Computed values

Hg1 Ir2 O6 [P3̄1m], Hg_Ir⁰, 27-atom supercell
functional: r²SCAN
remark: doubtful
D(E) averaged from about 0.4 eV below to about 0.4 eV above EF: 0.515 states/eV per atom
spin polarization P close to the Fermi level: 5.82 %
total spin magnetic moment of the cell: 0.973 μB
largest on-site spin moment: 0.878 μB

Ag8 Al2 Pd1 Zn1 [Cm], dopants close together
functional: PBEsol
D(E) averaged from about 0.4 eV below to about 0.4 eV above EF: 0.308 states/eV per atom

ThSi2-type YSi2 [I41/amd]
functional: r2SCAN+SOC
D(E) averaged from about 0.4 eV below to about 0.4 eV above EF: 0.409 states/eV per atom

6H-BaFeO₃, Na_Ba (site 2 of 2), site fraction 1/6
functional: r2SCAN+rVV10
D(E) averaged from about 0.4 eV below to about 0.4 eV above EF: 0.171 states/eV per atom
spin polarization P close to the Fermi level: -90.37 %
total spin magnetic moment of the cell: 21 μB
largest on-site spin moment: 3.777 μB

Ga1 Ni1 V1 [P6₃/mmc], neutral vanadium on the gallium site, 36-atom supercell
functional: r²SCAN
remark: doubtful
D(E) averaged from about 0.4 eV below to about 0.4 eV above EF: 0.720 states/eV per atom
spin polarization P close to the Fermi level: 9.59 %
total spin magnetic moment of the cell: 0.351 μB
largest on-site spin moment: 1.648 μB

Ge4 Hf4 Nb1 V1 [P4/m]
functional: optB88-vdW
D(E) averaged from about 0.4 eV below to about 0.4 eV above EF: 0.568 states/eV per atom

Ir2 Rh1 Te6 [C2/m], Bi_Te (next to 3 Ir), 4.17% Bi substitution
functional: TASK
D(E) averaged from about 0.4 eV below to about 0.4 eV above EF: 0.248 states/eV per atom

Sb5 Sr8 Te1 [I4̄]
functional: r2SCAN+SOC
D(E) averaged from about 0.4 eV below to about 0.4 eV above EF: 0.510 states/eV per atom

ordered W₂.₅Mo₀.₅Al [P4̄m2], V_Mo⁰, 32-atom supercell
functional: HSE06
D(E) averaged from about 0.4 eV below to about 0.4 eV above EF: 0.356 states/eV per atom

Pd2 Ta1 [Immm], Sn_Ta, site fraction 1/9
functional: r²SCAN
D(E) averaged from about 0.4 eV below to about 0.4 eV above EF: 0.539 states/eV per atom

Al3 Co1 Pd2 [P4/mmm], Fe_Co, site fraction 1/4
functional: PBEsol
D(E) averaged from about 0.4 eV below to about 0.4 eV above EF: 0.405 states/eV per atom
spin polarization P close to the Fermi level: 2.94 %
total spin magnetic moment of the cell: 0.647 μB
largest on-site spin moment: 0.428 μB

Mo9 Nb1 Ta2 [Immm]
functional: r²SCAN
D(E) averaged from about 0.4 eV below to about 0.4 eV above EF: 0.486 states/eV per atom
shear modulus (VRH average): 109.9 GPa
VRH Young's modulus: 288.2 GPa
energy relative to the composition-weighted average of NbMo₃ and TaMo₃ in their Fm3̄m forms: -0.071 meV/atom
Poisson's ratio νH in the Hill approximation: 0.311
longitudinal wave speed cL in a polycrystal: 5.951 km/s

As1 Co1 S1 [Pmn2₁], Cl_S, site fraction 1/8
functional: HSE06
D(E) averaged from about 0.4 eV below to about 0.4 eV above EF: 0.324 states/eV per atom

Al4 Cu3 Pt2 [P2/m]
functional: PBEsol
D(E) averaged from about 0.4 eV below to about 0.4 eV above EF: 0.348 states/eV per atom

Si1 Ti2 [I4/mcm], C_Si, site fraction 1/8
functional: r²SCAN
D(E) averaged from about 0.4 eV below to about 0.4 eV above EF: 0.576 states/eV per atom

ordered Zr₀.₅Ti₀.₅SnS₄ [P2/m], Cl_S (next to 2 Sn and 1 Ti), site fraction 1/16
functional: rVV10
D(E) averaged from about 0.4 eV below to about 0.4 eV above EF: 0.179 states/eV per atom